Simulation summary

Crystal & Symmetry & Case & Functional & Remark & Result \\
\hline
Al3 Co2 Fe1 Ni2 & I4mm & - & EAM (force field) & - & S-wave velocity of the polycrystalline material 2.801 km/s; θD from the mean sound velocity 400.4 K \\
ordered Ga₀.₅Al₀.₅N & P3m1 & - & PBEsol+SOC & - & calculated largest energy gap near the Fermi level 2.580 eV; calculated electronic gap between occupied and empty levels 2.580 eV \\
F6 K1 Na1 Zn2 & Fm-3m & - & GGA-PBE & - & heat of formation -2.5 eV/atom \\
CdZn5O6 & R3 & neutral Zn vacancy (site 3 of 3), 24-atom cell & PBE+D3 & doubtful: the moment doesn't fit the electron count, so bands are partly filled on this k-mesh & total spin moment ms of the cell 1.518 μB; highest spin magnetic moment among all atomic sites 0.308 μB \\
(010) Bi2 Pb2 Te5 surface & Cm & film thickness 12.7 Å & r2SCAN+rVV10 & doubtful: it includes the strain energy of another functional's geometry & surface formation energy 0.3 J/m^2 \\
Bi1 Nb2 O10 Ta1 & Amm2 & substitutional hafnium impurity at the niobium site (Hf_Nb) (site 1 of 2), sublattice concentration 1/4 & GGA-PBE & - & total spin moment ms of the cell 1 μB; highest spin magnetic moment among all atomic sites 0.179 μB \\
(001) Ag1 K1 O3 Si1 surface & C2/c & film thickness 5.0 Å & PBE0@PBE & - & ionization potential 6.0 eV \\
Mg4ZnO5 & R-3m & - & SevenNet-l3i5 (machine-learned potential) & - & Voigt–Reuss–Hill shear modulus 85.68 GPa; modulus of elasticity (Hill average) 214.8 GPa; single-crystal elastic constant C11 276.8 GPa; single-crystal elastic constant C12 86.08 GPa; single-crystal elastic constant C13 73.67 GPa; single-crystal elastic constant C33 285.8 GPa \\
Ni3 Pt4 & Cm & substitutional silver impurity at the nickel site (Ag_Ni) (site 2 of 3), dopant: Ag, 16.7% & GGA-PBE & - & DOS near EF (about ±0.4 eV) 1.361 states/eV per atom; spin polarization P close to the Fermi level -37.21 %; total spin moment ms of the cell 5.063 μB; highest spin magnetic moment among all atomic sites 0.723 μB \\
Ge1 O6 Si2 & C2 & neutral hydrogen interstitial (Hᵢ), 36 atoms/cell & GGA-PBEsol & - & maximum displacement of a host atom from its unrelaxed position 0.552 Å \\
Mn1 S2 Zn1 & - & (110) thin film, thickness ≈ 7 Å, indexed as {100} in the underlying cubic cell, Mg substituted for the outermost Mn & r²SCAN & - & DOS near EF (about ±0.2 eV) 0.051 states/eV per atom; spin polarization P close to the Fermi level 54.86 %; highest spin magnetic moment among all atomic sites 4.206 μB \\
PdAg3 & P-6m2 & (11-20) surface, 8.5 Å film & GGA-PBE & doubtful: it includes the strain energy of another functional's geometry & surface formation energy 1.0 J/m^2 \\
Bi1 Ge1 Sb1 Te4 & R3m & 2D sheet, 2L & r2SCAN+rVV10 & - & cleavage energy 0.3 J/m^2 \\
Si4GeC3 & Cm & neutral Si vacancy (site 1 of 4), 32-atom cell, from the pure elements & GGA-PBE & doubtful & formation enthalpy -0.2 eV \\
Cd1 Hg1 Te3 Zn1 & P3m1 & substitutional indium impurity at the cadmium site (In_Cd), sublattice concentration 1/4 & r²SCAN & - & cell length a 4.551 Å; unit cell dimension c 11.21 Å; average bond length at the dopant site (4 nearest neighbors) 2.875 Å; per-atom volume change ΔV/V0 1.399 % \\
In1 N7 Sc3 Y3 & R3m & - & GGA-PBEsol & - & cell length a 3.310 Å; unit cell dimension c 56.08 Å \\
C3 Hf2 W2 & R-3m & substitutional chlorine impurity at the carbon site (Cl_C) (next to 3 Hf and 3 W), sublattice concentration 1/12 & PW91 & - & DOS near EF (about ±0.4 eV) 0.477 states/eV per atom \\
ordered Sn₀.₅Ge₀.₅Se₂ & P-3m1 & - & PBE+D3(BJ) & - & DOS near EF (about ±0.4 eV) 0.241 states/eV per atom \\
Cu1 O2 Sn1 & Cm & 2D sheet, 2L & rev-vdW-DF2 & - & work function Φ 4.7 eV \\
C1 N2 Ti3 & P-3m1 & neutral carbon self-interstitial (Cᵢ), 24-atom simulation cell, with respect to the elemental phases & GGA-PBEsol & - & formation enthalpy 5.8 eV \\
ordered Zr₀.₅Ti₀.₅Si₂ & Amm2 & substitutional aluminum impurity at the silicon site (Al_Si) (site 4 of 4), sublattice concentration 1/20 & GGA-PBEsol & - & substitution energy E_sub 0.1 eV \\
ZrTiSn2 & Pmn21 & - & GGA-PBEsol & - & DOS near EF (about ±0.2 eV) 0.388 states/eV per atom \\
3C-SiC & F-43m & Ga substituting for Si, 1 in 16 & GGA-PBE & - & cell length a 4.410 Å; per-atom volume change ΔV/V0 1.447 % \\
Mo4 S3 Se2 Te3 & P3m1 & - & PBE+D3(BJ) & - & heat of formation -0.6 eV/atom \\